When neutral antisite indium on the phosphorus sublattice (In_P) (next to 3 Ga and 1 In) in indium gallium aluminum phosphide (InGaAl2P4) (#156) (32-atom simulation cell, with respect to the elemental phases) is calculated with GGA-PBEsol, the formation enthalpy is 2.4 eV.
When a (110)-oriented surface of rock-salt SrTe (Fm$\bar{3}$m) (t$_{film}$ = 11.7 Å) is calculated with GGA-PBEsol, the ionization potential is 4.0 eV.
When YScInN3 (P3m1) is calculated with SevenNet-l3i5 (machine-learned potential), the cell volume per atom is 13 A^3/atom.
We ran PET-MAD-S 1.6 (machine-learned potential) on a two-dimensional crystal of TaSnSe$_{2}$S$_{2}$ (Pm) (layer count 1) (remark: doubtful: it includes the strain energy of another functional's geometry) and found that its E$_{form}$ is -0.7 eV/atom.
When a (110)-oriented surface of HfSnO$_{4}$ (I4$_{1}$md) (t$_{film}$ = 9.6 Å) is calculated with GGA-PBEsol, the surface formation energy is 1.4 J/m2.
When the neutral N$_{\mathrm{C}}$ defect in CrMo$_{3}$C$_{2}$N$_{2}$ (P$\bar{6}$m2) (calculated in a cell of 32 atoms) is calculated with GGA-PBEsol, the average outward breathing displacement of the defect's nearest neighbours is 0.004 Å and the max. displacement of host atoms is 0.025 Å.
When the neutral B$_{\mathrm{i}}$ defect in VSe$_{2}$ (P$\bar{3}$m1) (V-rich chemical potentials, 24 atoms per supercell, biaxial ε$_{∥}$ = +1.5% in (0001)) is calculated with SevenNet-0 (machine-learned potential) (remark: doubtful: it includes the strain energy of another functional's geometry), the formation enthalpy is 0.5 eV.
When a (11$\bar{2}$0)-oriented surface of Tl$_{3}$AsSe$_{3}$ (R3m) (t$_{film}$ = 9.7 Å) is calculated with revPBE, the CBM depth below vacuum is 3.2 eV.